Simulation summary

DFT (r2SCAN) run on Ag₅Pd₃ (#65) finished: colour CIELAB (L*) = 78, colour CIELAB (a*) = 2, colour CIELAB (b*) = 5, colour CIELAB (C*) = 5